HSE gives monoclinic Cs2KAs (P21/m) a calculated band gap of 1.58 eV.
r2SCAN+rVV10 gives tetragonal Tl2PbCdTe4 (I-42m) an atomic volume of 32.7 Å^3/atom.